DLPNO-CCSD(T)/CBS//B3LYP-D4 plus ωB97M-V/SMD solvation run on aqueous cleavage of the Si-C bond of Si(OH)3-C≡CH (a cluster model of a low-k film, as made or after a plasma) by HF2⁻, associative pathway, 3 additional explicit waters, etchant concentration 1 mol/L (remark: this method missed its lab check) finished: ΔG of the reactant complex vs. separated reactants (25 °C) = 7.1 kJ mol⁻¹, Gibbs energy of activation Δ‡G for TS1 measured from the isolated reactants (formation of the Si-F bond, 25 °C) = 51.7 kJ mol⁻¹, Gibbs free energy of the first intermediate (adduct) relative to the separated reactants at 25 °C = 23.5 kJ mol⁻¹, Gibbs energy of the second transition state relative to the separated reactants (Si-C breaks, 25 °C) = 60.8 kJ/mol, ΔG(IM2) relative to isolated reactants (bond cleaved, new group on central atom, T = 25 °C) = 35.8 kJ mol⁻¹, ΔG‡ of TS3 (step with 2 H transfers) with respect to the separated reactants at 25 °C = 48.6 kJ mol⁻¹
r2SCAN-D4/SMD//B3LYP-D4 run on Ge–Si bond-breaking reaction in the etching of SiGe by aqueous HF₂⁻ with NH₄⁺, modeled by the GeH₂(SiH₃)-SiH₃ cluster, 1 M pre-complexed etchant, +3 explicit H2O, direct reaction, no adduct formed (remark: this method missed its lab check) finished: ΔG of the reactant complex vs. separated reactants (25 °C) = 25.9 kJ mol⁻¹, ΔG‡ relative to separated reactants (Ge-F forming, Ge-Si breaking, H transfer, 25 °C) = 163.1 kJ mol⁻¹, G_rel of the product complex (25 °C, reference: infinitely separated reactants) = 33.7 kJ mol⁻¹
PBE0-D3(BJ)/SMD//B3LYP-D4 run on reaction of HCl with InCl₂(H₂O)–PH₂ (model compound for InP) that cleaves the In–P linkage in aqueous solution, explicit solvation by 3 extra waters, 1 molar etchant in preassociated form, bond from metal to entering group formed first (remark: this method missed its lab check; includes the metal's uptake of water; the metal may hold too few waters) finished: ΔG of the reactant complex vs. separated reactants (25 °C) = 11.9 kJ mol⁻¹, Gibbs energy of activation Δ‡G for TS1 measured from the isolated reactants (formation of the In-Cl bond, 25 °C) = 23.2 kJ mol⁻¹, relative free energy ΔG of IM1 at 25 °C (bond still intact, new ligand other than water at the metal centre, separated reactants taken as zero) = -22.3 kJ mol⁻¹, ΔG of TS2 vs. separated reactants (H transfer, 25 °C) = 19.3 kJ mol⁻¹, G_rel of intermediate 2 after coordination of a new non-water ligand to the metal and before bond cleavage (25 °C, reference: separated reactants) = -15.4 kJ mol⁻¹, relative Gibbs energy of TS3 (In-P scission, 25 °C, separated reactants = 0) = 4.0 kJ mol⁻¹
ωB97M-V/C-PCM//B3LYP-D4 run on the aqueous oxidation of the Si-Ge bond of SiH2(GeH3)-GeH3 (a cluster model of SiGe) by H2O2 with F⁻, 3 further explicit waters, etchant at 1 mol/L, its parts already together, multistep oxidation (remark: this method missed its lab check) finished: ΔG of the reactant complex vs. separated reactants (25 °C) = 37.5 kJ mol⁻¹, ΔG_TS1 referenced to the separate reactants (Si–O bond making and H transfer, T = 25 °C) = 65.3 kJ mol⁻¹, Gibbs free energy change for forming the intermediate adduct from the separated reactants at 25 °C = 61.8 kJ mol⁻¹, free energy of the second transition state (formation of the Ge-O bond, cleavage of the Si-Ge and O-O bonds and hydrogen transfer) with respect to the isolated reactants at 25 °C = 96.7 kJ mol⁻¹, G_rel of the product complex (25 °C, reference: infinitely separated reactants) = -386.6 kJ mol⁻¹
ωB97M-V/SMD//B3LYP-D4 run on Hf(OH)₃-NH₂ + H2O reaction (aq, Hf–N cleavage, cluster model of oxidized Hf nitride surface), +3 explicit H2O, pure H2O, hydrolysis (remark: this method missed its lab check; includes the metal's uptake of water; the metal may hold too few waters) finished: ΔG of the reactant complex vs. separated reactants (25 °C) = -132.1 kJ mol⁻¹, relative Gibbs free energy of the Hf–N cleavage TS at 25 °C (separated reactants = 0) = -76.6 kJ mol⁻¹, G_rel of the product complex (25 °C, reference: infinitely separated reactants) = -117.6 kJ mol⁻¹
PBE0-D3(BJ)/SMD//B3LYP-D4 run on aqueous Si–C bond cleavage by H2O, assisted by NH₃, in the low-k organosilicate model cluster Si(OH)₃-CH₃, associative pathway, 3 additional explicit waters, etchant concentration 1 mol/L (remark: this method missed its lab check) finished: ΔG of the reactant complex vs. separated reactants (25 °C) = 8.0 kJ mol⁻¹, ΔG_TS1 referenced to the separate reactants (Si–O bond making and H transfer, T = 25 °C) = 66.3 kJ mol⁻¹, Gibbs free energy change for forming the intermediate adduct from the separated reactants at 25 °C = 66.2 kJ mol⁻¹, relative free energy of TS2 at 25 °C (Si-C cleavage and H transfer, separated reactants taken as zero) = 158.2 kJ mol⁻¹, G_rel of the product complex (25 °C, reference: infinitely separated reactants) = -71.2 kJ mol⁻¹
LC-ωPBE-D3(BJ)/SMD//B3LYP-D4 run on the aqueous cleavage of the Ge-Sn bond of Ge(OH)3-SnH3 (a cluster model of GeSn) by HF2⁻, 3 further explicit waters, etchant at 1 mol/L, associative path (remark: this method missed its lab check) finished: ΔG of the reactant complex vs. separated reactants (25 °C) = 22.9 kJ mol⁻¹, Gibbs energy of activation Δ‡G for TS1 measured from the isolated reactants (formation of the Ge-F bond, 25 °C) = 44.0 kJ mol⁻¹, Gibbs free energy of the first intermediate (adduct) relative to the separated reactants at 25 °C = 38.8 kJ mol⁻¹, ΔG‡(TS2) with respect to the separated reactants for Ge–Sn bond scission at 25 °C = 128.6 kJ mol⁻¹, ΔG(IM2) relative to isolated reactants (bond cleaved, new group on central atom, T = 25 °C) = 116.9 kJ mol⁻¹, G(TS3) − ΣG(isolated reactants) for Ge–F bond making with H transfer at 25 °C = 130.7 kJ mol⁻¹
r2SCAN-D4/SMD//B3LYP-D4 run on reaction of H₃PO₄ with Ga(OH)₂(H₂O)–AsH₂ (model compound for GaAs) that cleaves the Ga–As linkage in aqueous solution, 1 further explicit water, etchant at 1 mol/L, a path on which the metal first binds the new group (remark: this method missed its lab check; a structure keeps a stray imaginary mode; includes the metal's uptake of water; the metal may hold too few waters) finished: ΔG of the reactant complex vs. separated reactants (25 °C) = -34.8 kJ mol⁻¹
ωB97M-V/SMD//B3LYP-D4 run on wet-etch step in which aqueous OH⁻ breaks the Ge-Si bond of the SiGe cluster model GeH(OH)₂-SiH₃, associative pathway, 3 additional explicit waters, etchant concentration 1 mol/L (remark: this method missed its lab check) finished: ΔG of the reactant complex vs. separated reactants (25 °C) = 17.6 kJ mol⁻¹, ΔG_TS1 referenced to the separate reactants (Ge–O bond making and H transfer, T = 25 °C) = 32.0 kJ mol⁻¹, Gibbs free energy of the first intermediate (adduct) relative to the separated reactants at 25 °C = 22.9 kJ mol⁻¹, ΔG‡(TS2) with respect to the separated reactants for Ge–Si bond scission at 25 °C = 79.2 kJ mol⁻¹, ΔG(IM2) relative to isolated reactants (bond cleaved, new group on central atom, T = 25 °C) = 67.6 kJ mol⁻¹, Gibbs energy ΔG of transition state 3 (hydrogen transfer step) with respect to infinitely separated reactants at 25 °C = 78.7 kJ mol⁻¹
ωB97M-V/SMD//B3LYP-D4 run on cleavage of the Si-N bond in SiF₃-N(SiH₃)₂ (Si3N4 cluster model) by aqueous HF in the presence of H₃PO₄, with 3 extra water molecules treated explicitly, 1 mol L⁻¹ preassembled etchant, via an associative pathway (remark: this method missed its lab check) finished: ΔG of the reactant complex vs. separated reactants (25 °C) = 29.1 kJ mol⁻¹, ΔG_TS1 referenced to the separate reactants (Si–F bond making and H transfer, T = 25 °C) = 31.6 kJ mol⁻¹, Gibbs free energy of the first intermediate (adduct) relative to the separated reactants at 25 °C = 5.1 kJ mol⁻¹, TS2 free energy vs. free reactants (2 H transfers, 25 °C) = 29.9 kJ mol⁻¹, relative free energy at 25 °C of the adduct formed as the second intermediate, with the sum of the isolated reactants set to zero = 6.2 kJ mol⁻¹, free energy of the Si–O bond-forming transition state TS3 relative to the isolated reactants at 25 °C = 14.2 kJ mol⁻¹
ωB97M-V/C-PCM//B3LYP-D4 run on the aqueous cleavage of the Si-O bond of Si(OSiH3)3-OH (a cluster model of SiO2) by acid hydrolysis with H3O⁺, 3 further explicit waters, etchant at 1 mol/L, associative path (remark: this method missed its lab check; probably too high, as the hydronium must stay beside the bond) finished: ΔG of the reactant complex vs. separated reactants (25 °C) = 41.3 kJ mol⁻¹, Gibbs free energy change for forming the intermediate adduct from the separated reactants at 25 °C = 75.4 kJ mol⁻¹, ΔG‡(TS2) with respect to the separated reactants for Si–O bond scission at 25 °C = 75.8 kJ mol⁻¹, G_rel of the product complex (25 °C, reference: infinitely separated reactants) = 40.0 kJ mol⁻¹
ωB97M-V/SMD//B3LYP-D4 run on aqueous oxidation of the Si-Si bond of SiH(SiH3)2-SiH3 (a cluster model of silicon) by peracetic acid with HF, 3 extra waters included explicitly, relative to the preassociated etchant at 1 M, single-step oxidation path (remark: this method missed its lab check) finished: ΔG of the reactant complex vs. separated reactants (25 °C) = 26.4 kJ mol⁻¹, Gibbs energy of the transition state relative to the separated reactants (2 Si-O bonds form, Si-Si breaks, O-O breaks and 2 H transfers, 25 °C) = 119.1 kJ/mol, G_rel of the product complex (25 °C, reference: infinitely separated reactants) = -458.0 kJ mol⁻¹
ωB97M-V/SMD//B3LYP-D4 run on Si–Si bond cleavage in the silicon cluster model Si(SiH₃)(OH)₂-SiH₃ by OH⁻ in the presence of N(CH₃)₄⁺ in aqueous solution, with 3 extra water molecules treated explicitly, 1 mol L⁻¹ preassembled etchant, via an associative pathway (remark: this method missed its lab check) finished: ΔG of the reactant complex vs. separated reactants (25 °C) = -26.3 kJ mol⁻¹, Gibbs energy of activation Δ‡G for TS1 measured from the isolated reactants (formation of the Si-O bond, 25 °C) = 26.5 kJ mol⁻¹, Gibbs free energy of the first intermediate (adduct) relative to the separated reactants at 25 °C = 4.5 kJ mol⁻¹, ΔG(IM2) relative to isolated reactants (bond cleaved, new group on central atom, T = 25 °C) = -28.0 kJ mol⁻¹, Gibbs energy ΔG of transition state 3 (hydrogen transfer step) with respect to infinitely separated reactants at 25 °C = -25.5 kJ mol⁻¹, G_rel of the product complex (25 °C, reference: infinitely separated reactants) = -131.9 kJ mol⁻¹
LC-ωPBE-D3(BJ)/SMD//B3LYP-D4 run on aqueous Si-F bond hydrolysis in the halogen-etched Si model cluster SiH₂(SiH₃)-F, associative mechanism, in pure water, 3 extra water molecules treated explicitly (remark: this method missed its lab check) finished: ΔG of the reactant complex vs. separated reactants (25 °C) = 18.9 kJ mol⁻¹, Gibbs free energy of the first intermediate (adduct) relative to the separated reactants at 25 °C = 16.5 kJ mol⁻¹, relative free energy at 25 °C of the adduct formed as the second intermediate, with the sum of the isolated reactants set to zero = 62.0 kJ mol⁻¹, G_rel of the product complex (25 °C, reference: infinitely separated reactants) = 26.5 kJ mol⁻¹
r2SCAN-D4/SMD//B3LYP-D4 run on Si-Si cleavage reaction between F⁻(aq) and the Si(SiH₃)₂(OH)-SiH₃ cluster model of silicon, associative pathway, 2 additional explicit waters, etchant concentration 1 mol/L (remark: this method missed its lab check) finished: ΔG of the reactant complex vs. separated reactants (25 °C) = -5.4 kJ mol⁻¹, Gibbs energy of activation Δ‡G for TS1 measured from the isolated reactants (formation of the Si-F bond, 25 °C) = 32.7 kJ mol⁻¹, Gibbs free energy of the first intermediate (adduct) relative to the separated reactants at 25 °C = 22.3 kJ mol⁻¹, free energy of the second transition state (Si–Si bond breaking) with respect to the isolated reactants at 25 °C = 48.0 kJ mol⁻¹, ΔG(IM2) relative to isolated reactants (bond cleaved, new group on central atom, T = 25 °C) = 38.3 kJ mol⁻¹, G_rel of the product complex (25 °C, reference: infinitely separated reactants) = -63.5 kJ mol⁻¹
ωB97M-V/SMD//B3LYP-D4 run on Sn–O bond cleavage in Sn(OH)₃-OSn(OH)₃ (a cluster model of SnO₂) by Cl⁻ in aqueous solution, 3 additional explicit H₂O, etchant at 1 mol L⁻¹, path starting with binding of the new group at the metal center (remark: this method missed its lab check; includes the metal's uptake of water; the metal may hold too few waters; forms with a further bridge, which can be much lower, were left out) finished: ΔG of the reactant complex vs. separated reactants (25 °C) = -82.3 kJ mol⁻¹, Gibbs energy of activation Δ‡G for TS1 measured from the isolated reactants (formation of the Sn-Cl bond, 25 °C) = -60.1 kJ mol⁻¹, free energy at 25 °C of the intermediate with the bond unbroken and a new non-aqua ligand on the metal centre, relative to the isolated reactants = -112.1 kJ mol⁻¹, ΔG‡(TS2) with respect to the separated reactants for Sn–O bond scission at 25 °C = -65.8 kJ mol⁻¹, G_rel of the product complex (25 °C, reference: infinitely separated reactants) = -71.6 kJ mol⁻¹
ωB97M-V/SMD//B3LYP-D4 run on reaction of NH₃ with Ga(OH)₂(H₂O)–OGa(OH)₂(H₂O) (model compound for Ga₂O₃) that cleaves the Ga–O linkage in aqueous solution, 3 additional explicit H₂O, etchant at 1 mol L⁻¹, path starting with binding of the new group at the metal center (remark: this method missed its lab check; includes the metal's uptake of water; the metal may hold too few waters; forms with a further bridge, which can be much lower, were left out) finished: ΔG of the reactant complex vs. separated reactants (25 °C) = -20.9 kJ mol⁻¹, Gibbs energy of activation Δ‡G for TS1 measured from the isolated reactants (formation of the Ga-N bond, 25 °C) = 17.4 kJ mol⁻¹, free energy at 25 °C of the intermediate with the bond unbroken and a new non-aqua ligand on the metal centre, relative to the isolated reactants = -14.8 kJ mol⁻¹, ΔG‡(TS2) with respect to the separated reactants for Ga–O bond scission at 25 °C = 12.3 kJ mol⁻¹, G_rel of the product complex (25 °C, reference: infinitely separated reactants) = -2.3 kJ mol⁻¹
ωB97M-V/SMD//B3LYP-D4 run on the aqueous cleavage of the Si-Si bond of Si(OH)3-SiH3 (a cluster model of silicon) by HF, 6 further explicit waters, etchant at 1 mol/L, associative path (remark: this method missed its lab check) finished: ΔG of the reactant complex vs. separated reactants (25 °C) = 16.9 kJ mol⁻¹, Gibbs energy of activation Δ‡G for TS1 measured from the isolated reactants (formation of the Si-F bond, 25 °C) = 54.3 kJ mol⁻¹, Gibbs free energy change for forming the intermediate adduct from the separated reactants at 25 °C = 46.3 kJ mol⁻¹, ΔG(TS2) vs. separated reactants (Si-Si breaks, H transfer, 25 °C) = 71.1 kJ mol⁻¹, G_rel of the product complex (25 °C, reference: infinitely separated reactants) = -118.4 kJ mol⁻¹
LC-ωPBE-D3(BJ)/SMD//B3LYP-D4 run on aqueous cleavage of the Si-O bond of SiF2-O in the ring SiF2O(SiH2O) (a cluster model of strained SiO2) by acid hydrolysis with H3O⁺, associative pathway, 3 additional explicit waters, etchant concentration 1 mol/L (remark: this method missed its lab check; probably too high, as the hydronium must stay beside the bond) finished: ΔG of the reactant complex vs. separated reactants (25 °C) = 34.7 kJ mol⁻¹, Gibbs free energy change for forming the intermediate adduct from the separated reactants at 25 °C = -3.4 kJ mol⁻¹, G_rel of the product complex (25 °C, reference: infinitely separated reactants) = -76.4 kJ mol⁻¹
LC-ωPBE-D3(BJ)/SMD//B3LYP-D4 run on Ti–O bond-breaking reaction in the etching of TiO₂ by aqueous HF₂⁻ with NH₄⁺, modeled by the Ti(OH)₃-OTi(OH)₃ cluster, explicit solvation by 3 extra waters, 1 molar etchant in preassociated form, bond from metal to entering group formed first (remark: this method missed its lab check; includes the metal's uptake of water; the metal may hold too few waters; forms with a further bridge, which can be much lower, were left out) finished: ΔG of the reactant complex vs. separated reactants (25 °C) = 12.6 kJ mol⁻¹, Gibbs energy of activation Δ‡G for TS1 measured from the isolated reactants (formation of the Ti-F bond, 25 °C) = 24.8 kJ mol⁻¹, relative free energy ΔG of IM1 at 25 °C (bond still intact, new ligand other than water at the metal centre, separated reactants taken as zero) = -18.4 kJ mol⁻¹, relative free energy of TS2 at 25 °C (Ti-F bond formation, separated reactants taken as zero) = -4.3 kJ mol⁻¹, G_rel of intermediate 2 after coordination of a new non-water ligand to the metal and before bond cleavage (25 °C, reference: separated reactants) = -56.1 kJ mol⁻¹, relative Gibbs energy of TS3 (Ti-O scission, 25 °C, separated reactants = 0) = -1.7 kJ mol⁻¹
PBE0-D3(BJ)/SMD//B3LYP-D4 run on H2NCH2CH2NH2-assisted aqueous reaction Si(OH)₃-NH₂ + H2O (Si–N cleavage, silicon nitride cluster model), associative pathway, 3 additional explicit waters, etchant concentration 1 mol/L (remark: this method missed its lab check) finished: ΔG of the reactant complex vs. separated reactants (25 °C) = -2.6 kJ mol⁻¹, ΔG_TS1 referenced to the separate reactants (Si–O bond making and H transfer, T = 25 °C) = 39.3 kJ mol⁻¹, Gibbs free energy of the first intermediate (adduct) relative to the separated reactants at 25 °C = 6.4 kJ mol⁻¹, relative free energy at 25 °C of the adduct formed as the second intermediate, with the sum of the isolated reactants set to zero = -11.1 kJ mol⁻¹, relative Gibbs energy of TS3 (Si-N scission, 25 °C, separated reactants = 0) = 6.0 kJ mol⁻¹, G_rel of the product complex (25 °C, reference: infinitely separated reactants) = -45.8 kJ mol⁻¹
ωB97M-V/SMD//B3LYP-D4 run on Al–O bond cleavage in Al(OH)F(H₂O)-OAl(OH)₂(H₂O) (a cluster model of Al₂O₃) by HF together with H₃O⁺ in aqueous solution, explicit solvation by 3 extra waters, 1 molar etchant in preassociated form, bond from metal to entering group formed first (remark: this method missed its lab check; includes the metal's uptake of water; the metal may hold too few waters; forms with a further bridge, which can be much lower, were left out) finished: ΔG of the reactant complex vs. separated reactants (25 °C) = -84.1 kJ mol⁻¹, ΔG_TS1 referenced to the separate reactants (Al–F bond making and H transfer, T = 25 °C) = -30.5 kJ mol⁻¹, free energy at 25 °C of the intermediate with the bond unbroken and a new non-aqua ligand on the metal centre, relative to the isolated reactants = -98.7 kJ mol⁻¹, ΔG‡(TS2) with respect to the separated reactants for Al–O bond scission at 25 °C = -48.5 kJ mol⁻¹, G_rel of the product complex (25 °C, reference: infinitely separated reactants) = -73.5 kJ mol⁻¹
r2SCAN-D4/SMD//B3LYP-D4 run on Si(NH₂)₃-NHSiH₃ + HF reaction in water (Si–N bond breaking, silicon nitride cluster model), associative pathway, 3 additional explicit waters, etchant concentration 1 mol/L (remark: this method missed its lab check) finished: ΔG of the reactant complex vs. separated reactants (25 °C) = -5.9 kJ mol⁻¹, Gibbs energy of activation Δ‡G for TS1 measured from the isolated reactants (formation of the Si-F bond, 25 °C) = 5.3 kJ mol⁻¹, Gibbs free energy of the first intermediate (adduct) relative to the separated reactants at 25 °C = -53.5 kJ mol⁻¹, relative free energy at 25 °C of the adduct formed as the second intermediate, with the sum of the isolated reactants set to zero = -2.6 kJ mol⁻¹, Gibbs energy ΔG of transition state 3 (hydrogen transfer step) with respect to infinitely separated reactants at 25 °C = -1.3 kJ mol⁻¹, Gibbs energy ΔG at 25 °C of the third intermediate (an adduct) referenced to infinitely separated reactants = -12.4 kJ mol⁻¹
PBE0-D3(BJ)/SMD//B3LYP-D4 run on aqueous cleavage of the Ge-O bond of Ge(OH)3-OH by H2O2 (keeping its O-O bond), associative pathway, 3 additional explicit waters, etchant concentration 1 mol/L (remark: this method missed its lab check) finished: ΔG of the reactant complex vs. separated reactants (25 °C) = 14.0 kJ mol⁻¹, ΔG‡(TS1) relative to separated reactants (Ge–O formation + 2 H transfers, 25 °C) = 62.6 kJ mol⁻¹, Gibbs free energy of the first intermediate (adduct) relative to the separated reactants at 25 °C = 50.3 kJ mol⁻¹, relative free energy at 25 °C of the adduct formed as the second intermediate, with the sum of the isolated reactants set to zero = 40.6 kJ mol⁻¹, relative Gibbs energy of TS3 (Ge-O scission, 25 °C, separated reactants = 0) = 47.8 kJ mol⁻¹, G_rel of the product complex (25 °C, reference: infinitely separated reactants) = 28.4 kJ mol⁻¹